[r2SCAN+rVV10 on r2SCAN geometries] Cl/Si(100) at a coverage of 6.8 nm⁻² (substrate initially bare with p(2×2) buckled dimers), recoil ejection of SiCl from the surface, surface-normal impulse toward the vacuum on all of SiCl, linked to the slab by 3 Si–Si bonds, its Si located 1.94 Å below the uppermost atom, 1.18 nm² cell at 0 K (remark: the same calculation in r2SCAN missed its lab check on differences between elements' cohesive energies): unrelaxed binding energy of SiCl (cost of removal as a neutral unit, all atoms fixed) = 6.50 eV
[r2SCAN meta-GGA] adsorbate-free Si0.5Ge0.5(100) with p(2×2) dimer buckling, recoil ejection of Si from the surface, kick 50° from the outward normal at a random open azimuth to the Si atom, which has 3 Si-Ge bonds to the surface and lies 0.88 Å below the highest atom, 1.22 nm² cell at 0 K (remark: not checked against measurements): energy required to fully detach neutral Si without re-optimisation of any atomic positions = 5.94 eV